Calculated properties

Task: estimate the r2SCAN+rVV10 result for GeH₄ on clean NiSi(010) (Pnma setting, b the shortest axis) (intact molecule, surface coverage 0.89 nm^-2) (remark: partly dissociated, with a bond stretched by over 18%; the thin slab distorts; the surface is metastable, as it has a lower form; at best metastable, as a reacted form is lower in r2SCAN+rVV10).
Answer: shortest bond from adsorbate Ge to surface Ni 2.35 Å, shortest bond from adsorbate H to surface Ni 1.55 Å and largest change in Ge-H bond length on adsorption 0.314 Å